Calculated properties

Task: estimate the SCAN+rVV10 result for the (001) surface of Sc2MoO6 (P42/mnm) (13.9 Å film).
Answer: EA 2.47 eV

Q: What does HSE06 hybrid DFT give for the (001) surface of SC16 GaAs (Pa-3) (10.4 Å film)?
A: The calculated band gap is 1.23 eV.
In the lab, bulk GaAs (F-43m) shows a band gap of 1.43 eV (bulk).